Calculated properties

r2SCAN run on Pt3Si (space group C2/m), at 600 K finished: cutoff frequency for 50% of the phonon heat transport in 100 nm grains = 55 cm^-1, cutoff frequency for 90% of the phonon heat transport in 100 nm grains = 131 cm^-1
r2SCAN run on AgInHfS4 (space group Imma) finished: highest polar longitudinal optical phonon frequency = 348 cm^-1
r²SCAN+U+rVV10 run on FeBr2·4H2O (space group P21/c, monoclinic) finished: highest lattice vibrational frequency = 3623 cm^-1, highest zone-center longitudinal optical phonon frequency = 3623 cm^-1, DOS-weighted average phonon frequency ω_av = 993 cm^-1, Θ_D from the first moment of the phonon DOS = 1906 K, maximum phonon gap = 1815 cm^-1, zero-point energy = 184.7 meV per atom
r²SCAN+rVV10 and r²SCAN run on BeSiSb2 (space group I-42d, tetragonal) finished: mean longitudinal optical phonon energy = 29 meV
r²SCAN+rVV10 run on SrAu2GeSe4 (space group I222, orthorhombic) (remark: without LO-TO splitting) finished: highest phonon wavenumber at q = 0 (without LO–TO splitting) = 271 cm^-1
r2SCAN run on calcium ferrite-type CaAl2O4 (space group Pnma) (remark: without LO-TO splitting) finished: highest phonon wavenumber at q = 0 (without LO–TO splitting) = 795 cm^-1
r2SCAN run on NaY(PO4)F (space group C2/m, monoclinic), temperature: 300 K finished: lattice contribution to the thermal conductivity parallel to a = 2.2 W/mK, κ_ph ∥ b = 1.7 W/mK, lattice thermal conductivity along the c axis = 2.0 W/mK
r²SCAN+rVV10 run on BaCu2SnSeS3 (space group P1), at 300 K finished: median phonon mean free path for heat conduction = 20 nm, median group velocity v_g of the heat carriers = 1.7 km/s, median heat-carrier lifetime = 10 ps